{"compound": "diamond (C)", "system": "nitrogen on a lattice site paired with silicon on a lattice site, Cs geometry, charge q = 0", "method": "PBEsol at r2SCAN's lattice", "interatomic distance d_N–C from the defect N, averaged over 2 adjacent C atoms [Å]": 1.437}